First-principles data

TaRuPd2 (P4/mmm, tetragonal), Nb replacing Ta (Nb_Ta), 1 of 8 replaced
functional: PBEsol
density of electronic states g(E) within roughly 0.4 eV on either side of the Fermi level: 0.659 states/eV per atom

MnNiCu2 (100) (I4/mmm, tetragonal), slab thickness = 5.3 Å
functional: PBEsol
net magnetization: 1.12 μB per atom

Hf2CSb (R-3m, rhombohedral)
functional: PBEsol
ΔHf: -0.75 eV/atom

Mg2LaNi9 (R-3m, rhombohedral), neutral vacancy on the Mg sublattice (V_Mg), 36-atom cell, μi = μi(pure element)
functional: PET-OMat-S (machine-learned potential)
E_f: 2.56 eV

B19 TiAu (100) (Pmma, orthorhombic), slab thickness = 9.2 Å
functional: HSE12s
remark: doubtful: the cells may be in different spin or electronic states, so their differences needn't come from the stated change
vacuum work function: 4.06 eV

Ni7Cu2 (P-62m, hexagonal), neutral vacancy on the Ni sublattice (V_Ni) (12-fold site), 27-atom cell, Cu-rich growth conditions
functional: PBEsol
E_f: 1.40 eV

SrFeRhAs2 (I-4m2, tetragonal), neutral vacancy on the Sr sublattice (V_Sr), 25-atom simulation cell
functional: r2SCAN+rVV10
density of electronic states g(E) within roughly 0.4 eV on either side of the Fermi level: 0.433 states/eV per atom

La2Au3ZnGa4 (P-4m2, tetragonal)
functional: SOGGA
density of electronic states g(E) within roughly 0.4 eV on either side of the Fermi level: 0.468 states/eV per atom

Ag5Cu (10-10) (P-3m1, trigonal), slab thickness = 12.3 Å
functional: PBEsol
density of electronic states g(E) within roughly 0.2 eV on either side of the Fermi level: 0.293 states/eV per atom

SrBi2O4 (R-3m, rhombohedral)
functional: HSE06+D3(BJ)
calculated largest Eg near the Fermi energy: 3.227 eV
calculated HOMO-LUMO gap: 3.227 eV

Mn3WO6 (R3), neutral Mn vacancy (site 1 of 3), 40-atom cell
functional: HSE06
maximum host-atom displacement: 0.332 Å

V4AuC2S (11-20) (P-6m2, hexagonal), slab thickness = 7.5 Å
functional: r2SCAN+D3(BJ)-ATM
density of electronic states g(E) within roughly 0.2 eV on either side of the Fermi level: 0.691 states/eV per atom

Hg3SSeTe (Imm2, orthorhombic), Cl replacing S (Cl_S), 1 of 5 replaced
functional: HSE06
calculated HOMO-LUMO gap: 0.000 eV

Sr2ScNbO6 (C2/m, monoclinic), neutral O self-interstitial (O_i), 30-atom cell, μi = μi(pure element)
functional: PBEsol
E_f: 0.92 eV

Fe5Co3Pt8 (Pm, monoclinic), neutral vacancy on the Pt sublattice (V_Pt) (site 6 of 8), 32-atom simulation cell
functional: PBEsol
mean radial displacement of the defect's first coordination shell (positive outward): -0.068 Å
maximum host-atom displacement: 0.095 Å

Sc2CoAl4Ge2 (100) (I4/mmm, tetragonal), slab thickness = 4.0 Å
functional: r²SCAN
density of electronic states g(E) within roughly 0.2 eV on either side of the Fermi level: 0.666 states/eV per atom